{"formula": "distorted form of the adsorbate-free c-TaN(100) surface", "case": "Ta atom (bonded to 5 N, and to N of the surface) of intact adsorbed Ta(NMe2)5, adsorbed at an areal density of 0.65/nm²", "xc": "r2SCAN+rVV10", "remark": "the thin slab distorts; the surface is metastable, as it has a lower form; partly dissociated, with a bond stretched by over 18%", "minimum bond distance r_min(Ta–N) [Å]": 2.02, "longest Ta–N bond length [Å]": 2.49, "interatomic distance of the Ta-N bond (adsorbate to substrate) [Å]": 2.09, "perpendicular height above the outermost heavy atom of the adsorbate-free substrate [Å]": 2.4}